Calculated properties

| formula | space group | system | method | remark | result |
|---|---|---|---|---|---|
| BaSe2S | P-421m | (100) surface, 7.1 Å film | SevenNet-l3i5 (machine-learned potential) | - | surface energy 0.2 J/m² |
| Sc-Ru-Au compound Sc5RuAu4 | P4/mmm | (101) face, t_film = 12.9 Å | SG4 | doubtful | density of states within about 0.2 eV of the Fermi energy 0.806 states/eV per atom |
| Mg-Cu compound MgCu5 | R32 | (10-10) face, t_film = 6.5 Å | DFT (r2SCAN) | - | mean nearest-neighbour (NN) spacing 2.455 Å; slab thickness between the outermost nuclei 5.665 Å; minimum nearest-neighbour distance 2.391 Å |
| Fe-Pt compound Fe2Pt | Pnma | neutral Pt vacancy, cell size N_atoms = 24 | DFT-PBEsol | - | density of states within about 0.4 eV of the Fermi energy 1.042 states/eV per atom; spin polarisation in the vicinity of the Fermi level -39.17 %; net μ_spin per cell 46.04 μ_B; maximum local spin moment 2.794 μ_B |